Computed values

Pt2Hf3SSe9 (P3m1)
functional: rVV10
formation energy from the elements: -0.94 eV atom⁻¹

Ba2Rb2AsSb (P4mm)
functional: PET-MAD-S 1.6 (machine-learned potential)
formation energy from the elements: -0.95 eV atom⁻¹

MoTiS4 (R3m)
functional: HSE06+D3(BJ)
formation energy from the elements: -1.23 eV atom⁻¹

In3Hf2La (P4/mmm)
functional: rMS-RPBEl
remark: doubtful: it includes the strain energy of another functional's geometry
formation energy from the elements: -0.24 eV atom⁻¹

ScY2MgN (P4/mmm)
functional: DFT (LDA)
formation energy from the elements: -0.92 eV atom⁻¹

SnIn4Sb (P4mm)
functional: DFT-r2SCAN
formation energy from the elements: 0.04 eV atom⁻¹

Ba2CaSrNb2O9 (P-3m1)
functional: DFT-r2SCAN
formation energy from the elements: -3.11 eV atom⁻¹

CsO2Cl (C2/c)
functional: DFT-HSE06
formation energy from the elements: -0.65 eV atom⁻¹